Calculated properties

r²SCAN predicts that a pair made of an Y dopant on an Al site and a N dopant on an O site (Y_{Al}–N_{O}) in α-Al2O3 (charge +1, atom: Al with 5 O at 1.79 to 2.05 Å and 1 N at 1.89 Å, 1.9 Å from the defect) has a ground-state q_Bader(Al) of 2.49 e and a Δq_Bader(Al) relative to the pristine bulk of -0.02 e. r²SCAN gives an Al atom (bonded to 3 O at 1.85 to 1.90 Å and 1 Ta at 2.71 Å; 2.4 Å into the amorphous Al2O3 from the electrode's outer plane) in a stack of Al2O3 (amorphous) contacted on both sides by TaN(001) (remark: one small model of the interface; the stack has a lower, rebuilt form) a net atomic charge of Al from Bader analysis of the ground state of 1.52 e and an on-site electron population difference, core-hole state minus ground state, in bands within ~1 eV of EF of 0.03. r²SCAN on r²SCAN+rVV10 geometries gives a surface Al atom (bonded to 3 Al, and to C and Zn of the adsorbate; 1.7 Å above the adsorbate-free surface's top heavy atom) beside the adsorbed product of the step ZnEt* → Zn* + Et* (earlier: ZnEt2 dissociates at its bond to Et) on clean Al(111) (θ = 0.91 nm⁻²) (remark: the product may have lower forms) a Bader atomic charge q(Al) in the electronic ground state of 1.13 e and a QTAIM charge of Al in the presence of the core hole, including the hole's charge of -0.28 e. r²SCAN on r²SCAN+rVV10 geometries gives a surface Al atom (bonded to 4 N; level with the adsorbate-free surface's top heavy atom) beside reacted F2 (split into 2 × F (on Al)) on pristine AlN (10-10) facet (θ = 1.08 nm⁻²) (remark: other products may be lower) a Bader atomic charge q(Al) in the electronic ground state of 2.39 e and a QTAIM charge of Al in the presence of the core hole, including the hole's charge of 2.65 e. r²SCAN predicts that Sn on Al's site in rhombohedral LaAlO3 (space group R-3c) (charge -1, atom: Al with 6 O at 1.79 to 1.94 Å, 3.7 Å from the defect) has a ground-state q_Bader(Al) of 2.51 e and a Δq_Bader(Al) relative to the pristine bulk of -0.01 e.